Computed values

r2SCAN+rVV10 predicts that Pt2Se (Pm-3n) has a magnetic moment of 0.00 μB per atom.